Simulation summary

| Formula | Space group | System | Functional | Result | experimental value |
|---|---|---|---|---|---|
| hexagonal Ta₂CP | P6₃/mmc | - | DFT (PBEsol) | lowest optical phonon frequency at Γ (imaginary shown as negative) 92.46 1/cm | - |
| tetragonal RbCaInP₂ | P4̄m2 | (001) biaxial strain, ε = +2.4% | MACE-MPA-0 (machine-learned potential) | lowest optical phonon frequency at Γ (imaginary shown as negative) 35.85 1/cm | - |
| cubic LiAuGa₂ | Fm3̄m | - | DFT-LDA | lowest optical phonon frequency at Γ (imaginary shown as negative) 125.1 1/cm | - |
| tetragonal TiTaMo₆ | P4/mmm | - | EAM (force field) | lowest optical phonon frequency at Γ (imaginary shown as negative) 128.8 1/cm | - |
| cubic Rb₂SiF₆ | - | uniaxial strain ∥ [001]: +1%, transverse dimensions constant | r2SCAN meta-GGA | lowest optical phonon frequency at Γ (imaginary shown as negative) 78.32 1/cm; one-third of the trace of the high-frequency dielectric tensor 1.877; orientationally averaged refractive index in the long-wavelength limit 1.370; birefringence (ne − no) 0.000 | unstrained Rb2SiF6 (Fm-3m): refractive index = 1.3534 (at 589 nm) |
| rhombohedral ordered Ga₀.₅Al₀.₅As₀.₅Sb₀.₅ | R3m | [0001] axis strained uniaxially by -1% | PET-OMat-S (machine-learned potential) | lowest optical phonon frequency at Γ (imaginary shown as negative) 55.22 1/cm | - |
| trigonal LiAgB₂Ge₂ | P3̄m1 | - | PET-OMat-S (machine-learned potential) | lowest optical phonon frequency at Γ (imaginary shown as negative) -50.52 1/cm | - |
| 2H-ZnSe | - | - | DFT (PBEsol) | lowest optical phonon frequency at Γ (imaginary shown as negative) 51.44 1/cm | - |
| rhombohedral SrAl₂PbO₆ | R32 | - | MACE-MPA-0 (machine-learned potential) | lowest optical phonon frequency at Γ (imaginary shown as negative) -141.0 1/cm | - |
| anatase-type ZrO2 | I41/amd | on the lattice of SnO2 | DFT (PBEsol) | lowest optical phonon frequency at Γ (imaginary shown as negative) 121.9 1/cm; one-third of the trace of the high-frequency dielectric tensor 4.497; orientationally averaged refractive index in the long-wavelength limit 2.121; birefringence (ne − no) -0.052 | unstrained ZrO2 (phase not stated): electronic permittivity = 4.8 (refractive index squared), refractive index = 2.2 (at 633 nm), size of the birefringence = 0.07 |
| monoclinic MnPt₃Ni₂ | P2/m | - | PET-OMat-S (machine-learned potential) | lowest optical phonon frequency at Γ (imaginary shown as negative) 71.91 1/cm | - |
| InAlO3 | R32 | - | SevenNet-l3i5+D3(BJ) (machine-learned potential) | lowest optical phonon frequency at Γ (imaginary shown as negative) 147.3 1/cm | - |
| monoclinic ZrSi₅N₈ | Pm | - | PET-OMAD-S (machine-learned potential) | lowest optical phonon frequency at Γ (imaginary shown as negative) 28.36 1/cm | - |
| rhombohedral BiScO₃ | R3c | at 5 GPa | DFT (PBEsol) | lowest optical phonon frequency at Γ (imaginary shown as negative) 87.54 1/cm; one-third of the trace of the high-frequency dielectric tensor 6.354; orientationally averaged refractive index in the long-wavelength limit 2.521; birefringence (ne − no) -0.083 | - |
| rhombohedral ordered AlP₀.₄As₀.₆ | R3m | - | PET-OMat-S (machine-learned potential) | lowest optical phonon frequency at Γ (imaginary shown as negative) 54.49 1/cm | - |
| trigonal In₂AlP₂As | P3m1 | - | MACE-MPA-0 (machine-learned potential) | lowest optical phonon frequency at Γ (imaginary shown as negative) 46.28 1/cm | - |